First-principles data

With r²SCAN+rVV10, corrected for spin-orbit coupling, we obtain for orthorhombic RbY(TeO3)2 [Pnma, no. 62] a formation energy of -2.07 eV per atom.